DFT results

* tetragonal Ga2FeRu4Mn (P4/mmm): r²SCAN+rVV10 density of states within about 0.4 eV of the Fermi level 0.599 states/eV per atom, largest spin moment on one atom 3.030 μB
* GaAlSe3 (Cmc21), sheet, 2 layers: HSE06+D3 cleavage energy 0.2 J/m2